Simulation summary

When crystalline Ni3Al on amorphous Al2O3 is calculated with r²SCAN (remark: a learned potential made the glass), the work function of the separated electrode is 4.801 eV and the work of separation W_sep without relaxation is 1.617 J/m2.